Simulation summary

1. Zn4Cu3Pd2 (C2/m): DFT (r2SCAN) mean Bader basin volume (Pd) 16.8 Å³, mean Bader basin volume (Cu) 12.3 Å³, mean Bader basin volume (Zn) 11.8 Å³